crystal & space group & functional & volume [Å³/atom] \\
\hline
ordered Mg0.75Zn0.25S0.5Se0.5 & P3m1 & PBEsol & 23 \\
Mg3Hg4STe6 & R3m & r2SCAN & 33 \\